Computed values

| crystal | case | theory | remark | result |
|---|---|---|---|---|
| amorphous HfO2 with 6.7 OH per nm², after replacing 0.8 OH per nm² by Cl | reaction OH(surface) + 1/2 Cl2(g) → Cl(surface) + 1/2 O2(g) + 1/2 H2(g), 1.20 nm² cell | RPBE//r2SCAN+rVV10 | not checked against measurements; one patch of a glass that a learned potential made | mean energy of reaction for building up this coverage from zero 0.81 eV |
| (0001)-oriented α-quartz SiO2 with 2 Cl in place of each of 0.7 O atoms per nm² of its originally bare, siloxane-bridged surface | reaction O(surface) + Cl2(g) → 2 Cl(surface) + 1/2 O2(g), A = 1.44 nm² per surface cell | r2SCAN+rVV10 | not checked against measurements | mean energy of reaction for building up this coverage from zero 0.85 eV |
| H/diamond(100), coverage 15.8 H nm⁻², adsorbed on the clean 2×1 reconstruction with symmetric dimers | reaction 1/2 H2(g) → H(surface), A = 1.01 nm² per surface cell | rev-vdW-DF2//r2SCAN+rVV10 | r2SCAN+rVV10 missed its lab check on metals; r2SCAN+rVV10's magnetism here may be an artefact | mean energy of reaction for building up this coverage from zero -1.88 eV; ΔE_r averaged over the coverage interval starting at 11.9 nm⁻² and ending at this coverage -1.81 eV |
| rearranged configuration of F-bearing a-Al2O3 after F-for-O substitution (2.7 O nm⁻², 2 F per O) | reaction O(surface) + F2(g) → 2 F(surface) + 1/2 O2(g), A = 1.11 nm² per surface cell | HSE06//r2SCAN+rVV10 | not checked against measurements; one patch of a glass that a learned potential made | mean energy of reaction for building up this coverage from zero -4.67 eV |
| F/Al(110) with 17.8 F atoms nm⁻² adsorbed on the originally clean surface | reaction HF(g) → F(surface) + 1/2 H2(g), A = 0.90 nm² per surface cell | RPBE//r2SCAN+rVV10 | r2SCAN+rVV10 missed its lab check; a rebuilt layer, which a real surface needn't reach | mean energy of reaction for building up this coverage from zero -1.53 eV |
| N/Ru(0001) with 5.3 N atoms nm⁻² adsorbed on the originally clean surface | reaction N(g) → N(surface), A = 0.76 nm² per surface cell | RPBE//r2SCAN+rVV10 | r2SCAN+rVV10 missed its lab check | mean energy of reaction for building up this coverage from zero -5.51 eV |
| S/Mo(100) with 5.1 S atoms nm⁻² adsorbed on the originally clean surface | reaction S(g) → S(surface), A = 0.79 nm² per surface cell | RPBE//r2SCAN+rVV10 | r2SCAN+rVV10 missed its lab check; r2SCAN+rVV10's magnetism here may be an artefact | mean energy of reaction for building up this coverage from zero -6.08 eV |
| hydroxylated β-Ga2O3(010) surface (5.8 terminal OH nm⁻², 5.8 bridging OH nm⁻²) after substitution of F for 8.7 OH nm⁻² | reaction OH(surface) + HF(g) → F(surface) + H2O(g), A = 1.37 nm² per surface cell | HSE06//r2SCAN+rVV10 | not checked against measurements; a rebuilt layer, which a real surface needn't reach | mean energy of reaction for building up this coverage from zero -0.28 eV; ΔE_r averaged over the coverage interval starting at 5.8 nm⁻² and ending at this coverage -0.19 eV |
| HCl/wz-ZnO(10-10) adsorption system (8.9 molecules nm⁻², initially bare surface) | reaction HCl(g) → HCl(surface, split or whole), A = 1.34 nm² per surface cell | (RPA+rSE)@PBEsol//r2SCAN+rVV10 | not checked against measurements; a rebuilt layer, which a real surface needn't reach | mean energy of reaction for building up this coverage from zero -1.53 eV |
| reconstructed hydroxylated (0001) surface of hexagonal La2O3 with 0.8 of its OH groups per nm² replaced by fluorine | reaction OH(surface) + 1/2 F2(g) → F(surface) + 1/2 O2(g) + 1/2 H2(g), A = 1.20 nm² per surface cell | HSE06//r2SCAN+rVV10 | not checked against measurements | mean energy of reaction for building up this coverage from zero -1.25 eV |
| hydroxylated monoclinic ZrO2(-111), with 4.5 bridging OH per nm², after replacing 3.0 OH per nm² by F | reaction OH(surface) + 1/2 F2(g) → F(surface) + 1/2 O2(g) + 1/2 H2(g), 1.33 nm² cell | RPBE//r2SCAN+rVV10 | not checked against measurements | mean energy of reaction for building up this coverage from zero -0.92 eV |
| O-substituted monolayer MoS2 (0.7 S replaced per nm², 2 O per replaced S) | reaction S(surface) + 2 H2O(g) → 2 O(surface) + H2S(g) + H2(g), A = 1.40 nm² per surface cell | rev-vdW-DF2//r2SCAN+rVV10 | not checked against measurements | mean energy of reaction for building up this coverage from zero 2.98 eV |